DFT results

rVV10 run on PuI3 (plutonium iodide) (Cmcm) finished: E_form = -1.6 eV atom⁻¹ [measured: formation enthalpy -133 kcal/mol (298 K)]
hybrid DFT (HSE06) run on Sc-Zr-Ag compound Sc4ZrAg (P4/mmm) (remark: doubtful: it includes the strain energy of another functional's geometry) finished: E_form = -0.1 eV atom⁻¹